Calculated properties

| compound | space group | functional | mean free path of electrons at 300 K in r2SCAN [nm] |
|---|---|---|---|
| ScAsTe | P4/nmm, #129 | phonons alone in r²SCAN, at 300 K | 4.3 |
| LiMgHg2 | Fm-3m | phonons alone in r²SCAN, at 300 K | 10.3 |
| Li2PdSn | F-43m, #216 | phonons alone in r²SCAN, at 300 K | 11.5 |
| CaMg2 | Fd-3m, #227 | phonons alone in r²SCAN, at 300 K | 16.0 |
| ThOs2Si2 | I4/mmm, #139 | phonons alone in r²SCAN, at 300 K | 7.0 |
| YRu2Ga2B | P4/mmm, #123 | phonons alone in r²SCAN, at 300 K | 9.9 |
| Zr2TcOs | Fm-3m | phonons alone in r²SCAN, at 300 K | 23.2 |
| Pd3AuTl2Se | I4/mmm, #139 | phonons alone in r²SCAN, at 300 K | 5.2 |
| NaLaCu2P2 | P-3m1 | phonons alone in r²SCAN, at 300 K | 16.8 |
| MgRhH | P4/mmm | phonons alone in r²SCAN, at 300 K | 23.5 |
| Y2AlH2 | I4/mmm, #139 | phonons alone in r²SCAN, at 300 K | 11.5 |
| TiAl3-type Pd3In | I4/mmm, #139 | phonons alone in r²SCAN, at 300 K | 26.5 |
| YPd2Al3 | P6/mmm, #191 | phonons alone in r²SCAN, at 300 K | 10.7 |
| LiPt3Sn2 | R-3m, #166 | phonons alone in r²SCAN, at 300 K | 11.7 |
| Li2PtAu | P4/mmm, #123 | phonons alone in r²SCAN, at 300 K | 27.8 |
| fluorite-type LuH2 | Fm-3m | phonons alone in r²SCAN, at 300 K | 10.3 |
| LiCa2Ag2 | Immm, #71 | phonons alone in r²SCAN, at 300 K | 12.8 |
| ThAg2 | P6/mmm, #191 | phonons alone in r²SCAN, at 300 K | 9.5 |
| NaZn4Al | P-6m2, #187 | phonons alone in r²SCAN, at 300 K | 7.6 |
| Sc3CBi | Pm-3m, #221 | phonons alone in r²SCAN, at 300 K | 3.7 |
| SrAg5 | P6/mmm | phonons alone in r²SCAN, at 300 K | 15.4 |
| CaY2SbPo2 | P-3m1, #164 | phonons alone in r²SCAN, at 300 K | 11.1 |
| Rh3ZnAl2 | P-3m1, #164 | phonons alone in r²SCAN, at 300 K | 52.6 |
| Nb2BS MAX phase | - | phonons alone in r²SCAN, at 300 K | 7.3 |
| FeB-type titanium monosilicide | - | phonons alone in r²SCAN, at 300 K | 16.0 |
| La4SiTe3 | I4/mmm, #139 | phonons alone in r²SCAN, at 300 K | 8.3 |
| LiSb | P4/mmm, #123 | phonons alone in r²SCAN, at 300 K | 7.8 |
| Pd3HgTlPb | P-6m2, #187 | phonons alone in r²SCAN, at 300 K | 8.2 |
| L12 ZrRh3 | - | phonons alone in r²SCAN, at 300 K | 7.3 |
| ThPtGa | P-62m, #189 | phonons alone in r²SCAN, at 300 K | 8.6 |
| La2Ir2Br | P-6m2 | phonons alone in r²SCAN, at 300 K | 2.6 |
| InTaS2 | P-6m2 | phonons alone in r²SCAN, at 300 K | 6.1 |